First-principles data

crystal  case  method  remark  binding energy (positive if bound) relative to 3 separate atoms of interstitial H 7.9 Å into the Si (Fermi level at the VBM of Si) [eV]  binding energy (positive if bound) relative to 3 separate atoms of interstitial H 7.9 Å into the Si (Fermi level at mid-gap of Si) [eV]
V_Si-3H complex near the HfO₂/Si(001) interface  3.1 Å below the upper HfO₂/Si(001) interface (interface 1), in the Si  r2SCAN  one site in one model; includes a wider rearrangement of the stack; its rebonding leaves an atom further out short of a bond; not checked against measurements  4.10  5.91